r2SCAN+rVV10 predicts that the reaction Cl* + MoF6 → F* + MoF5Cl on β-Si3N4(0001) with 6.0 Cl and 6.0 NH per nm² (1.50 nm² cell) has a d(F–Si) of the new bond in the product of 1.59 Å.